First-principles data

Ti at the Σ9 (111)/(-1-15)[1-10] asymmetric tilt grain boundary in fcc Cu, one solute atom per 1.00 nm² | RPBE (remark: the same calculation in r2SCAN missed its lab check) | energy change on moving the solute from a substitutional site in bulk Cu to the most stable segregation site -0.26 eV